DFT-r2SCAN predicts that a Zn atom (bonded to 4 O; 3.95 Å from the defect) at an O vacancy holding two H (charge 0; as two H on metals; the missing O was bonded to 2 In, 1 Ga and 1 Zn; nearest metals In at 2.1 Å, Zn at 2.2 Å, Ga at 2.3 Å, In at 2.6 Å and Zn at 3.0 Å) in a-InGaZnO4 (remark: such values missed their lab check; a learned potential made the glass) has a QCC C_Q for Zn-67 of 22.6 MHz and a ηQ of 0.72.